Within HSE06, NaMgBO3 (C2/c) is found to have a net moment of 0.00 μB/atom.
Cu2ZrGa (Fm-3m) was studied in r²SCAN, where its net moment equals 0.00 μB/atom.
V3Al2O (P4132) was studied in PBEsol, where its net moment equals 0.00 μB/atom.
Within r²SCAN, La2Ni3Rh (R-3m) is found to have a net moment of 0.00 μB/atom.
Within r²SCAN, Li3Mg4Zn2 (P-3m1) is found to have a net moment of 0.00 μB/atom.
Sr3Ge2O7 (I4/mmm) was studied in HSE06, where its net moment equals 0.00 μB/atom.
GaPSe2S2 (P21/c) was studied in r²SCAN, where its net moment equals 0.00 μB/atom.
Within r²SCAN, TiAu2 (I4/mmm) is found to have a net moment of 0.00 μB/atom.